Computed values

Crystal  Space group  Case  Theory  DOS within ~0.2 eV of E_F [states/eV per atom]  DOS spin polarization near E_F [%]  Maximum spin magnetic moment on a single atom [Bohr magnetons]
(11-20)-oriented Ni3Pt3Co surface  R3m  d_slab = 4.0 Å  r²SCAN  0.979  -65.96  2.172